Calculated properties

## Ni(CH₂CHCH₂) on Ni-terminated δ-Ni₂Si(100) (b < a < c setting) with 8.6 SiCl nm⁻² preadsorbed, lateral cell area: 1.05 nm²
rev-vdW-DF2 results
remark: this method missed its lab check on clean surfaces; the layer rearranges into a lower form than its reference; it binds differently on the clean surface
adsorption energy relative to that on the clean surface (positive = destabilized): 1.88 eV

## CH₃CH₂O adsorbed on the MeCp-precovered Ir(111) surface (1.9 MeCp/nm²), lateral cell area: 1.61 nm²
optB88-vdW//rev-vdW-DF2 results
remark: the same calculation in rev-vdW-DF2 missed its lab check on clean surfaces; the clean surface's cell may differ in width
adsorption energy relative to that on the clean surface (positive = destabilized): 0.02 eV

## SiH3N(CH3)2 adsorbed on Ru/Si-terminated CsCl-type RuSi(110) precovered with 3.1 PF3 per nm², lateral cell area: 0.97 nm²
rev-vdW-DF2 results
remark: this method missed its lab check on clean surfaces; it may split as it lands
adsorption energy relative to that on the clean surface (positive = destabilized): 0.56 eV

## CO₂ on Al-terminated RuAl(100) with 11.2 preadsorbed CO per nm², lateral cell area: 1.07 nm²
r2SCAN+rVV10//rev-vdW-DF2 results
remark: the same calculation in rev-vdW-DF2 missed its lab check on clean surfaces; an adsorbed state may be short-lived; it binds differently on the clean surface
adsorption energy relative to that on the clean surface (positive = destabilized): 1.64 eV